Computed values

compound & symmetry & system & theory & lattice component of thermal conductivity (κ$_l$) [W m⁻¹ K⁻¹] & isotopically pure lattice thermal conductivity [W m⁻¹ K⁻¹] & κ$_{ph}$ with boundary scattering for 100 nm grains [W m⁻¹ K⁻¹] & phonon thermal diffusivity D$_{ph}$ [mm²/s] & isochoric volumetric heat capacity [MJ/(m³ K)] & heat-capacity-weighted anharmonic linewidth (% of frequency) \\
\hline
Bi$_2$Ni$_4$Sb$_2$Ti$_3$ & I$\bar{4}$2m & for T = 300 K & r²SCAN & 8.1 & 8.2 & 3.9 & 4.0 & 2.04 & 0.55 \\